First-principles data

crystal, symmetry, case, functional, remark, result
α-cristobalite SiO2(101) with 4.9 OCH3 per nm², -, "reaction OMe* + SiMe3(NMe2) → NMe2* + SiMe3(OMe) (SiMe3(NMe2) = (dimethylamino)trimethylsilane), 1.63 nm² cell, gas at 10 Pa", transition-state theory on ωB97M-V//r2SCAN+rVV10, "r2SCAN+rVV10 missed its lab check on sticking probabilities; a lower, reacted state exists", "common logarithm of the net per-site reaction rate in s⁻¹ at 150 °C, competition from other reactions ignored -19.2; common logarithm of the net per-site reaction rate in s⁻¹ at 250 °C, competition from other reactions ignored -16.5; common logarithm of the net per-site reaction rate in s⁻¹ at 350 °C, competition from other reactions ignored -14.6; common logarithm of the net per-site reaction rate in s⁻¹ at 450 °C, competition from other reactions ignored -13.2"
sp²-bonded amorphous phase of BN, -, "reaction B-N + HF → B-F + H-N of one molecule with one B-N bond, at one 1.44 Å bond picked as typical, with the attacked B bonded to 3 N, and the leaving N to 3 B at angles of 104° and 120° to the bond", r2SCAN+rVV10, the glass is a bond-switching model; the molecule falls apart with no barrier, ZPVE contribution to the reaction energy ΔE_r (w.r.t. the gas-phase reactant and guest-free glass) 0.16 eV
wurtzite CoO(0001) with 5.7 bridging OH per nm² (a model of cobalt's native oxide), -, "bis(cyclopentadienyl)ruthenium adsorbed, 1.40 nm² cell", optB88-vdW//r2SCAN+rVV10, not checked against measurements; this method nearly closes the oxide's gap, "adsorption energy for molecular (undissociated) adsorption, negative if favorable -0.77 eV"
tetragonal IrO2, P42/mnm, interstitial H (H_i) diffusion, r2SCAN+rVV10 on rescaled r2SCAN geometries, not checked against measurements, E_m along [001] (no ZPE) 0.93 eV; ZPE-corrected migration barrier in the [001] direction (ZPE from r2SCAN) 0.78 eV
diamond cubic Si, Fd-3m, "Pb on Si's site, neutral, 1e20 defects/cm³", PBEsol (partly with r2SCAN force constants) + T-matrix and Boltzmann transport, the same calculation in r2SCAN missed its lab check, mean phonon-defect scattering rate at 1 THz (mass perturbation only) 2.0 ns⁻¹; mean phonon-defect scattering rate at 1.5 THz (mass perturbation only) 24 ns⁻¹; mean phonon-defect scattering rate at 2 THz (mass perturbation only) 490 ns⁻¹; mean phonon-defect scattering rate at 3 THz (mass perturbation only) 71 ns⁻¹; mean phonon-defect scattering rate at 4 THz (mass perturbation only) 49 ns⁻¹; mean phonon-defect scattering rate at 6 THz (mass perturbation only) 61 ns⁻¹
gas-phase dissociative electron attachment e⁻ + CH2NHMe → MeN=CH2 + H⁻, -, parent molecule: methylaminomethyl radical, ωB97M-V//ωB97X-D3(BJ), not checked against measurements, reaction threshold energy from thermochemistry at 0 K 0.75 eV
WSi2, I4/mmm, "dissolved Li, rich limits set by the pure elements or spontaneous vacancies, ignoring other compounds", RPBE on r2SCAN geometries, not checked against measurements; may not be converged with the cell's size; this route is in doubt, "W-rich equilibrium activation enthalpy of interstitial diffusion, with its most stable site as the zero of energy 5.48 eV; Si-rich equilibrium activation enthalpy of interstitial diffusion, with its most stable site as the zero of energy 5.03 eV"
amorphous InGaZnO4, -, "O atom (neighbours Zn at 1.97 Å (which has 4 O), Ga at 2.01 Å (6 O), In at 2.11 Å (5 O), In at 2.54 Å (5 O)), defect-free, quenched sample 5, 1 eV broadening, energy scale calibrated to ZnO's measured peak", LAK with a full core hole on r2SCAN geometries, such values missed their lab check; a learned potential made the glass, O K-edge onset energy (σ = 0.25 Mb) 531.69 eV; O K-edge XAS centroid (528–548 eV) 538.42 eV; 1st peak energy in O K-XANES (of 5 peaks) 533.0 eV; position of the 2nd of 5 oxygen K-edge absorption peaks 535.0 eV; O K-edge XANES peak position (peak 3 of 5) 538.5 eV; O K-edge XAS peak position (4th of 5 peaks) 543.6 eV
CH3C(C)CC(CH3)CHO* + O* → CH3C(C)CC(CH3)CO* + OH* on Ru(10-11), -, -, RPBE//rev-vdW-DF2, "a lower path, on which other bonds change too, may exist", E_a relative to separately adsorbed reactants 1.50 eV
amorphous In-Ga-Zn-O (In:Ga:Zn = 2:1:1), -, "O atom (bonded to 2 In and 1 Ga; 3.19 Å from the defect) at an O vacancy (charge +2; the missing O was bonded to 2 In, 1 Ga and 1 Zn; nearest metals Zn at 2.2 Å, Ga at 2.4 Å, In at 2.4 Å, In at 2.6 Å and Zn at 3.5 Å)", HSE06 on r2SCAN geometries, such values missed their lab check; a learned potential made the glass, nuclear quadrupole coupling constant C_Q of ¹⁷O 5.45 MHz
gas-phase reaction Si(CH2tBu)(OMe)3 → Si(OMe)3 + CH2tBu, -, -, a collision-limit estimate on PBE0-D3(BJ), not checked against measurements, "upper-bound log10 k(p→∞) at 200 °C, with k in s⁻¹ -20.7; upper-bound log10 k(p→∞) at 300 °C, with k in s⁻¹ -13.4; upper-bound log10 k(p→∞) at 400 °C, with k in s⁻¹ -8.3"
gaseous WI2⁻, -, "sextet, anion of: tungsten diiodide", ωB97X-D3(BJ), -, W–I interatomic distance (central atom to ligand) 2.699 Å; ∠I–W–I 180 deg
homogeneous gas-phase protolytic reaction between TaCl5 and N2H4 producing Ta(NH2NH)Cl4 and HCl, -, -, ωB97X-D3(BJ), -, "relative entropy ΔS of the singlet TS in step 2 of 2 at 298 K and 1 bar (separated reactants as zero) -169.7 J/(mol K); zero-point energy contribution to the transition-state enthalpy relative to the separated reactants (singlet pathway, step 2 of 2) -2.2 kJ mol⁻¹"
gas-phase reaction Al(iPr-amd)Cl2 → Al(CH3)Cl2 + CH3CH(CH3)NC(CH3)NCHCH3, -, "iPr-amd: N,N'-diisopropylacetamidinate", ωB97M-V//PBE0-D3(BJ) in PySCF, not checked against measurements, reaction enthalpy Δ_rH at T = 298 K 287.5 kJ mol⁻¹
clean (110) surface of tungsten, -, "reaction [C2H3O2]* + Mo(cht)(CO)3 → [C2H3O2]Mo(cht)(CO)2* + CO (Mo(cht)(CO)3 = tricarbonyl(cycloheptatriene)molybdenum) at a full inhibitor layer of acetic acid (bound by AcOH → C2H3O2* + ½ H2; 7.4 per nm²), 1.48 nm² cell", r2SCAN+rVV10, an unconfirmed saddle, partial charge of the reacting O atom at the transition state from Bader analysis -1.26 e; partial charge of the reacting Mo atom at the transition state from Bader analysis 1.40 e; partial charge of the reacting C atom at the transition state from Bader analysis 1.07 e
Cu substituting for Co at the coincidence interface of Si-terminated CoSi2(111) with Ti(0001), -, "one solute atom per 0.86 nm², matched at 7:12 surface cells, rotated by 10.9°, Ti strained by -2.2% and -2.2%", DFT (PBEsol), "not checked against measurements; an idealized interface, with no sites tried inside the Ti; the partner has distorted; the interface was relaxed in a higher electronic state", "minimum segregation energy over all sites, relative to a substitutional site in bulk CoSi2 (negative if bound) -0.12 eV"
pristine NiAl (110) facet, -, "O atom (bonded to O, and to Al and Ni of the surface; one of 2 alike) of intact adsorbed O3, coverage 1.08 per nm²", r2SCAN ΔSCF on r2SCAN+rVV10 geometries, "not checked against measurements; at best metastable, as a reacted form is lower", "ΔE_B(O 1s) vs. O bonded to O in O3(g), Φ of the adsorbate-free surface added -5.47 eV; initial-state term of ΔE_B(O 1s) relative to O bonded to O in gaseous O3 (adsorbate-free work function φ added to the surface E_B) -1.05 eV; core-hole relaxation part of the work-function-corrected ΔE_B(O 1s) w.r.t. O bound to a neighbouring O in gas-phase O3 (adsorbate-free surface's φ added) -4.42 eV"
Al adatom at a close-packed step edge on Al(100), -, -, DFT (PBEsol), -, energy change on moving from the terrace to the foot of the step -0.319 eV
Ta–O bond breaking mediated by two HF in the Ta2O5 model compound TaO(OH)2-OTaO(OH)2 in water, -, "3 further explicit waters, etchant at 1 mol/L, its parts already together, a path on which the metal first binds the new group", PBE0-D3(BJ)/SMD//B3LYP-D4, "this method missed its lab check; the metal has fewer neighbors than in many solids, so may react far more easily than its film; the metal may hold too few waters; ωB97M-V's barriers on metals are below measured ones; forms with a further bridge, which can be much lower, were left out", "free energy of activation ΔG_act (25 °C, max. rise from reactants or any prior minimum) 68.1 kJ mol⁻¹; lg(k/s⁻¹) per bond from Eyring theory at 25 °C and c(preassociated etchant) = 1 mol/L 0.9"
asymmetric 51.7° grain boundary (6 -8 5)/(2 0 -1) (Σ25) in bcc Mo, -, -, r2SCAN meta-GGA, not checked against measurements, grain boundary energy per unit area 2.03 J m-2
AlClI2(ads) → AlClI(ads) + I(ads) on Al-terminated Al3Ta(110), -, -, rev-vdW-DF2, this method missed its lab check, reaction barrier measured from the adsorbed reactant 0.39 eV; E_TS − E(gas-phase reactant) -2.18 eV
amorphous In-Ga-Zn-O (In:Ga:Zn = 1:2:1), -, "O atom (bonded to 2 In and 1 Ga; 2.49 Å from the defect) at an O vacancy holding one H (charge -1; as H on metal; the missing O was bonded to 1 In and 2 Ga; nearest metals Ga at 1.9 Å, In at 2.5 Å, Ga at 2.7 Å, In at 3.0 Å and In at 3.6 Å)", LAK on r2SCAN geometries, "such values missed their lab check; a learned potential made the glass; metals trap two of the electrons, and in HSE06 such forms are almost never as stable as charge +1; includes a lasting rearrangement of the glass", nuclear quadrupole coupling constant C_Q of ¹⁷O 6.33 MHz
hexagonal SiC, P63mc, "Si-site Ti at the Si-core 90° partial (Shockley type, basal plane), 4H polytype, Burgers vector 1/3⟨1-100⟩, line along ⟨11-20⟩, glide plane (0001), core structure: glide set, with the double-period reconstruction, one defect per 12.3 Å of line", r2SCAN meta-GGA, this method missed its lab check in Si, "E_b to the dislocation (q = 0, E_b > 0 attractive) 0.88 eV"
rammelsbergite (NiAs2), Pnnm, "r2SCAN structure, axes c < a < b", r2SCAN meta-GGA, -, "a-axis ρ₀λ figure of merit in the constant-mean-free-path approximation 17.9 ×10⁻¹⁶ Ω m²; ρ₀λ product along b (constant mean free path approximation) 17.8 ×10⁻¹⁶ Ω m²; (ρ₀λ)_c, constant mean free path 14.5 ×10⁻¹⁶ Ω m²; ρ_0λ from the directionally averaged conductivity in the constant-mean-free-path approximation 16.6 ×10⁻¹⁶ Ω m²"